Computed values

Q: What does DFT (PBEsol) give for SbAsTe3 in Pm (Pm order with 50% unlike pairs)?
A: The energy relative to the P21/m ordering is -0.183 meV per atom.

Task: estimate the HSE06+D3(BJ) result for SbSeCl in #5 (remark: doubtful: it includes the strain energy of another functional's geometry).
Answer: energy relative to the P21/m ordering 85.64 meV per atom

Task: estimate the rVV10 result for AgNCO in #8.
Answer: energy relative to the P21/m ordering 37.79 meV per atom